First-principles data

According to DFT-PBEsol, Cu_{Ir} in L10 VIr (P4/mmm) (1 in 16) has a N(E) within ~0.4 eV of EF of 1.001 states/eV per atom. At the hybrid DFT (HSE06) level, neutral Va_{Au} in AuIn (P2_1/m) (24-atom cell) shows a N(E) within ~0.4 eV of EF of 0.287 states/eV per atom. At the r2SCAN+rVV10 level, Mg2CrMn3S8 (R-3m) shows a N(E) within ~0.4 eV of EF of 0.341 states/eV per atom, a degree of spin polarisation around EF of 99.95 % and a max. atomic spin moment ms of 3.946 μ_B. At the hybrid DFT (HSE06) level, neutral Va_{Ti} (11-fold site) in Ti2Si (P31m) (27-atom cell) shows a N(E) within ~0.4 eV of EF of 0.554 states/eV per atom. At the hybrid DFT (HSE06) level, Nb23ReAl8 (I-4m2) shows a N(E) within ~0.4 eV of EF of 0.933 states/eV per atom. According to DFT (r2SCAN), neutral Va_{Ba} in BaZrP2 (R-3m) (28-atom cell) has a N(E) within ~0.4 eV of EF of 0.335 states/eV per atom. According to DFT (r2SCAN), neutral Va_{V} (next to 6 N) in Nb2VCN2 (P3m1) (48-atom cell) has a N(E) within ~0.4 eV of EF of 0.420 states/eV per atom, a degree of spin polarisation around EF of 9.71 %, a M_tot per cell of 3.088 μ_B and a max. atomic spin moment ms of 0.737 μ_B. At the DFT (r2SCAN) level, neutral H_{i} in Zr6ZnSb2 (P31m) (27-atom cell) shows a N(E) within ~0.4 eV of EF of 0.554 states/eV per atom. At the DFT (LDA) level, Y3ZnAg2 (P-3m1) shows a N(E) within ~0.4 eV of EF of 0.886 states/eV per atom. According to hybrid DFT (HSE06), a neutral As-on-Nb antisite (site 1 of 6) in TaNb3AsP3 (Cm) (32-atom cell) has a N(E) within ~0.4 eV of EF of 0.253 states/eV per atom. According to TASK, Au_{Mo} in TaMoN (P4/nmm) (1 in 8) has a N(E) within ~0.4 eV of EF of 0.336 states/eV per atom. According to r2SCAN+rVV10, Sb_{S} in 1T-NbS2 (1 in 18) has a N(E) within ~0.4 eV of EF of 0.471 states/eV per atom. According to optB88-vdW, a neutral Ge-on-Sn antisite in Sr2SnGe2 (P4/mbm) (30-atom cell) (remark: doubtful: the cell's symmetry or starting geometry may have kept it from a lower structure) has a N(E) within ~0.4 eV of EF of 0.468 states/eV per atom. At the DFT (r2SCAN) level, TmBi2O4Cl (P4/mmm) shows a N(E) within ~0.4 eV of EF of 0.167 states/eV per atom, a degree of spin polarisation around EF of -99.96 % and a max. atomic spin moment ms of 1.931 μ_B. According to rev-vdW-DF2, neutral Va_{Pt} (site 2 of 5) in ordered PtS0.2Se1.6Te0.2 (P3m1) (45-atom cell) has a N(E) within ~0.4 eV of EF of 0.338 states/eV per atom. At the hybrid DFT (HSE06) level, Y2Ir3PdGa4 (C222) shows a N(E) within ~0.4 eV of EF of 0.431 states/eV per atom.